Computed values

r2SCAN predicts that tetragonal Pt₁₂TiY₃ (P4/mmm) has an unscreened free-carrier plasma energy ħω_p of 3.74 eV, a minimum unscreened plasma energy over polarizations of 3.33 eV, a lowest plasmon frequency of 12.69 eV, a fraction of incident sunlight absorbed by an opaque specimen of 43 %, a daylight transmission at 10 nm thickness of 13 % and a hyperbolic bandwidth of 0.00 eV.
r2SCAN gives monoclinic Cu₃CaSi₂ (C2/m) an unscreened free-carrier plasma energy ħω_p of 4.77 eV, a minimum unscreened plasma energy over polarizations of 3.70 eV, a lowest plasmon frequency of 15.13 eV, a negative of the ratio of the real to the imaginary part of the permittivity at 633 nm of 0.67, a fraction of incident sunlight absorbed by an opaque specimen of 38 % and a daylight transmission at 10 nm thickness of 43 %.
r2SCAN predicts that monoclinic SnY₆S₅ (C2/m) has an unscreened free-carrier plasma energy ħω_p of 3.94 eV, a minimum unscreened plasma energy over polarizations of 3.73 eV, a lowest plasmon frequency of 17.30 eV, a fraction of incident sunlight absorbed by an opaque specimen of 47 %, a daylight transmission at 10 nm thickness of 53 % and a hyperbolic bandwidth of 0.00 eV.
r2SCAN gives CaIn2Sn6 (C2/m) an unscreened free-carrier plasma energy ħω_p of 5.74 eV, a minimum unscreened plasma energy over polarizations of 4.77 eV, a lowest plasmon frequency of 12.63 eV, a negative of the ratio of the real to the imaginary part of the permittivity at 633 nm of 1.1, a fraction of incident sunlight absorbed by an opaque specimen of 19 % and a daylight transmission at 10 nm thickness of 13 %.